Calculated properties

[PBEsol ΔSCF on r²SCAN+rVV10 geometries] bare (001) surface of monoclinic HfO₂, F atom (bonded to Si, and to Hf of the surface; F-Si 1.71 Å, F-surface Hf 2.20 Å) of intact adsorbed SiF4, at a coverage of 0.95/nm² (remark: not checked against measurements; the surface is metastable, as it has a lower form; at best metastable, as a reacted form is lower; a bond of the surface opens): chemical shift ΔE_b of the fluorine 1s binding energy relative to fluorine bonded to silicon in SiF₄ vapour = -1.51 eV
[r2SCAN] N at the Σ3 (110) twist grain boundary in bcc W, most stable site, one solute atom per 0.85 nm²: distance between the nitrogen solute and its closest tungsten neighbor = 2.02 Å, Q_Bader(N solute) = -1.66 e, Voronoi cell volume of the N solute = 9.4 Å3
[rev-vdW-DF2] 1L-GaSe on polar 1L-CuBiP₂Se₆, √3×√3/1×1 supercell, twist angle 30°, polar layer strained to match, its polarization pointing away from GaSe, which is on its Cu-free side (remark: not checked against measurements; sensitive to the choice of valence shells): interlayer E_bind = 16.46 meV/Å^2, distance from the top atomic plane of the lower layer to the bottom atomic plane of the upper layer = 3.190 Å
[ωB97M-V//r²SCAN+rVV10] LaF₃ (0001) surface, ligand transfer F* + SiF2Cl2 → Cl* + SiF3Cl, which hands Cl to a top La atom (originally bonded to 9 F), 1.33 nm² supercell (remark: r2SCAN+rVV10 missed its lab check on barriers; a higher saddle may lie on the way; other bonds change too; the saddle covers only a later part of the step): energy of the transition state relative to the isolated reactants = -0.46 eV
[r²SCAN+rVV10 on rev-vdW-DF2 geometries] bare monoclinic ZrO2(-111), ordered monolayer of the carboxylic acid C12H24O2 (R-COOH → RCOO* + H*, R = undecyl, H* on a surface anion) (remark: this kind of calculation missed its lab check): energetically most favourable coverage on a per-molecule basis, of 2.25 and 4.51 = 2.25 molecules/nm²
[r²SCAN+rVV10] polar orthorhombic (Pca21) Hf0.5Zr0.5O2 with Tb on 18.8% of the cation sites and compensating vacancies on 4.69% of the O sites, stress-free, one quasi-random Hf13Zr13Tb6O61 cell (remark: the polar phase is strongly distorted; a more distorted form of the stress-free polar phase is lower): effective coordination of Tb atoms = 6.7, average bond length l_av of Tb = 2.303 Å, effective coordination of Hf atoms = 6.5, average bond length l_av of Hf = 2.124 Å, effective coordination of Zr atoms = 6.3, average bond length l_av of Zr = 2.136 Å
[HSE06-D3(BJ)//r²SCAN+rVV10] otherwise clean pseudomorphic Si₀.₅Ge₀.₅(001)-2×1 on Si (−2.0% in-plane strain), reaction Al(CH3)2* → AlCH3* + CH3* (decomposition of an adsorbed fragment; the group's CH3 moves to a surface Si atom that is three or more bonds from its site, and its Al atom bonds to a surface Si atom that is two bonds from its site) at the two atoms of one dimer (Si-Al(CH3)2 and Si-CH3), 2.36 nm² supercell (remark: r2SCAN+rVV10 missed its lab check on barriers; a state with two lone dangling bonds may have a lower, spin-polarized form; one random arrangement of the alloy; the surface rearranged as it relaxed): reaction barrier referenced to the starting point of the path = 0.43 eV, reverse reaction barrier = 1.18 eV
[HSE06 ΔSCF on r²SCAN+rVV10 geometries] bare InP(110), C atom (bonded to H, N and C; one of 2 alike) of intact adsorbed pyridine, coverage 0.68 per nm² (remark: its lab check passed, but had no case like this; less sure, as electrons probably drifted into a level that the hole pulls down): E_B(C 1s) (adsorbate-free surface E_vac = 0, calibrated to one experimental line) = 291.19 eV
[DD-r²SCAN] zinc-blende GaAs in F-43m, N on As's site next to Sn on Ga's site, in its lowest form at each charge (remark: the pair may not be bound): P_min (q = +1, E_F at VBM), lowest principal value of the elastic dipole tensor P_ij (P > 0 for expansion) = -8.0 eV, intermediate principal value of the elastic dipole tensor (positive = expansive) for charge state +1, Fermi level at the VBM = -8.0 eV, largest eigenvalue of the defect force-dipole tensor at charge +1, with the Fermi level at the valence band edge (positive when the defect expands the lattice) = -7.1 eV
[optB86b-vdW on r²SCAN geometries] RuSi in Pm-3m, Cd migration by the vacancy mechanism, on Si's site, paired with a vacancy of Si (remark: the same calculation in r2SCAN missed its lab check; may not be converged with the cell's size): activation energy of diffusion at a fixed vacancy concentration = 2.10 eV
[PBEsol on HSE06 geometries] diamond-cubic germanium in Fd3̄m, substitutional Cr (CrGe), at the measured lattice, charge -1, spin 3/2, about C3v symmetry, nucleus: Ge with 3 Ge at 2.43 Å and 1 Cr at 2.45 Å, 2.45 Å from the atom with the most spin (remark: may be spin-contaminated; sensitive to the k-mesh): N↑ − N↓ in the atom's Voronoi cell = -0.007 electrons
[r²SCAN ΔSCF] TaN(001)/a-Al₂O₃/TaN(001) stack, O atom (bonded to 3 Al at 1.80 to 1.90 Å; 3.8 Å into the amorphous Al2O3 from the electrode's outer plane) in a stack (remark: atoms' shifts narrowly missed their lab check; one small model of the interface; the stack has a lower, rebuilt form; the shift's zero is unsure by a few tenths of an eV): ΔE_B(O 1s) relative to the a-Al₂O₃ average taken 3–5.5 Å from the metal electrode = -0.61 eV
[DD-r²SCAN] MgO in Fm-3m, vanadium (V, which isn't a vacancy) on Mg's site, in its lowest form at each charge (remark: the supercell may bias an open shell's anisotropy; not checked against measurements): P_min (q = +2, E_F at VBM), lowest principal value of the elastic dipole tensor P_ij (P > 0 for expansion) = 1.2 eV, intermediate principal value of the elastic dipole tensor (positive = expansive) for charge state +2, Fermi level at the VBM = 2.2 eV, largest eigenvalue of the defect force-dipole tensor at charge +2, with the Fermi level at the valence band edge (positive when the defect expands the lattice) = 2.2 eV
[ωB97M-V//r²SCAN+rVV10 with a CCSD(T) cluster correction] OH-covered a-SiO₂ with 4.1 OH nm⁻², reaction O-H* + O-SbCl2* → (O)2SbCl* + HCl (later ligand exchange; following O-H* + SbCl3 → O-SbCl2* + HCl; the grafted Sb is bonded to one O of the surface), 1.45 nm² supercell (remark: not checked against measurements; one patch of a glass that a learned potential made): E_rxn to fully separated products = 0.71 eV, reaction energy to the adsorbed products, before desorption = 0.30 eV, energy cost of desorbing the gaseous product from the surface = 0.40 eV
[r2SCAN] α-alumina, Ga-Si pair (GaAl–SiAl), q = +1, point group C1: ⟨d(Si–O)⟩ over 3 O neighbors of the defect Si = 1.763 Å, total spin magnetic moment = 0 μB
[HSE06] cubic ordered Mg₀.₇₅Cd₀.₂₅Te in P4̄3m, Zr dopant on a Mg site (ZrMg), chemically ordered alloy: closest zirconium–tellurium distance, charge state +2 = 2.76 Å, zirconium displacement from the lattice site in the +2 charge state = 0.01 Å, closest zirconium–tellurium distance, charge state +1 = 2.83 Å, zirconium displacement from the lattice site in the +1 charge state = 0.01 Å, closest zirconium–tellurium distance, charge state 0 = 2.86 Å, zirconium displacement from the lattice site in the 0 charge state = 0.00 Å